Computed values

V-Fe compound V3Fe in Pm-3n / DFT-HSE06 / bulk modulus: 251 GPa
LaBi2 in Cmce / SevenNet-l3i5 (machine-learned potential) / bulk modulus: 48 GPa
Sc4In3N7 (scandium indium nitride) in I4mm / PET-OMat-S+D3(BJ) (machine-learned potential) / bulk modulus: 187 GPa
Ni-Ag-Pd-In compound NiAgPd2In2 in P3m1 / DFT-r2SCAN / bulk modulus: 136 GPa
Pd2SSe in P-4m2 / DFT-PBEsol / bulk modulus: 103 GPa
Pd-Ag-Au compound Pd4AgAu2 in C2, C2 order / PET-OMat-S (machine-learned potential) / bulk modulus: 143 GPa
Sr-Ag-Mg compound Sr2AgMg in P2_1/m / DFT-PBEsol / bulk modulus: 24 GPa
Sc5Bi4Te (scandium bismuth telluride) in I4/mmm / SevenNet-0 (machine-learned potential) / bulk modulus: 57 GPa
ZnTiCl6 (zinc titanium chloride) in Fm-3m / DFT-PBEsol / bulk modulus: 47 GPa
Sc-Pt-Ga compound Sc5Pt4Ga in P4/mmm / PET-OMat-S (machine-learned potential) / bulk modulus: 118 GPa
WCo3Si5 (tungsten cobalt silicide) in I-4m2 / PET-OMat-S (machine-learned potential) / bulk modulus: 175 GPa
Ta-Ti-W-Co compound TaTiW2Co8 in P3m1 / DFT-r2SCAN / bulk modulus: 280 GPa